1. BAlN2 (P-4m2, tetragonal): RPBE calculated direct gap Eg,dir 3.150 eV